Calculated properties

BaSn3O4 (P-62c, No. 190) by DFT-r2SCAN → bulk modulus B0 40 GPa
MnPd2Cu5 (Pbam, No. 55) by DFT-r2SCAN → bulk modulus B0 157 GPa
Pd2In (Pnma, No. 62) by DFT-PBEsol → bulk modulus B0 158 GPa
Th2Fe3B6 (Cmmm, No. 65) by DFT-r2SCAN → bulk modulus B0 175 GPa
Ge3Si (P-4m2, No. 115) by r2SCAN+rVV10 → bulk modulus B0 80 GPa
CoB (cobalt monoboride) (Pnma, No. 62) by r2SCAN+rVV10 → bulk modulus B0 332 GPa
Ni5(TeO3)4Cl2 (C2/c, No. 15) by r2SCAN+U+rVV10 → bulk modulus B0 49 GPa
MgTi11O20 (Cm, No. 8) by r2SCAN+U → bulk modulus B0 175 GPa
SrPbLa8Si6O26 (P3, No. 143) by DFT-r2SCAN → bulk modulus B0 124 GPa
Sc3CoC4 (Immm, No. 71) by DFT-r2SCAN → bulk modulus B0 183 GPa
LaAg5Cd7 (Imm2) by DFT-r2SCAN → bulk modulus B0 74 GPa
CdIn2SnO6 (R3, No. 146) by DFT-r2SCAN → bulk modulus B0 165 GPa
Sr7Pa4WF44 (P1, No. 1) by DFT-r2SCAN → bulk modulus B0 28 GPa
CaMn(C3H2O4)2·4H2O (C2/c, No. 15) by r2SCAN+U+rVV10 → bulk modulus B0 33 GPa
CaY (R-3m, No. 166) by DFT-r2SCAN → bulk modulus B0 28 GPa
Sr6Ga3O (Cmc21, No. 36) by DFT-r2SCAN → bulk modulus B0 24 GPa